Calculated properties

Ca₂PF (Pmmn) by r²SCAN -> high-frequency dielectric constant ε_∞ 5.45, minimum optical phonon frequency at q = 0 98 cm⁻¹, highest Γ-point phonon frequency including LO–TO splitting 391 cm⁻¹, lowest polar phonon frequency 99 cm⁻¹, birefringence Δn at zero frequency 0.44
LiVN₂ (I-42d) by evGW0 from r2SCAN -> evGW0 direct band gap 2.80 eV